B$_4$C [Cm, no. 8] | DD-r2SCANH | lowest direct band-to-band transition energy minus band gap in DD-r2SCANH: 0.31 eV
Ca$_2$PbTiO$_6$ [P2$_1$/c, no. 14] | DD-r2SCANH with spin-orbit coupling | lowest direct band-to-band transition energy minus band gap in DD-r2SCANH: 0.25 eV
B6P [R-3m] | DD-r2SCANH | lowest direct band-to-band transition energy minus band gap in DD-r2SCANH: 0.22 eV
Li$_4$TeO$_5$ [P$\bar{1}$, no. 2] | DD-r2SCANH with spin-orbit coupling | lowest direct band-to-band transition energy minus band gap in DD-r2SCANH: 0.19 eV
NaSi$_2$N$_3$ [P3$_1$, no. 144] | DD-r2SCANH | lowest direct band-to-band transition energy minus band gap in DD-r2SCANH: 0.00 eV
Y$_3$CuGeS$_7$ [P6$_3$, no. 173] | DD-r2SCANH with spin-orbit coupling | lowest direct band-to-band transition energy minus band gap in DD-r2SCANH: 0.00 eV
B$_2$F$_4$ [P2$_1$/c, no. 14] | DD-r2SCANH | lowest direct band-to-band transition energy minus band gap in DD-r2SCANH: 0.02 eV